Computed values

formula, system, functional, remark, Si–C distance (attacked atom to leaving atom) [Å], d(Si–O) between the attacked atom and the O from the molecule [Å], separation between the incoming molecule's O and the transferred H [Å], C···H distance (leaving atom to transferred atom) [Å]
amorphous hydrogenated silicon carbonitride (a-SiCN:H) containing 39 at.% hydrogen (Si36N22C28H54 model), "reaction Si-CH3 + H2O → Si-OH + CH4 of one molecule with one Si-CH3 bond, molecule in place ahead of cleavage of one typical 1.87 Å bond, between the attacked Si center with 2 N and 2 C ligands and a leaving C connected to 3 H and 1 Si at 110, 111 and 113 degrees to that bond", r2SCAN+rVV10, the glass is a bond-switching model, 1.87, 4.40, 0.97, 4.32